First-principles data

C3Si7 (space group I-4m2, No. 119); PET-OMat-S (machine-learned potential) (remark: without LO-TO splitting); ω_max(Γ) 795 1/cm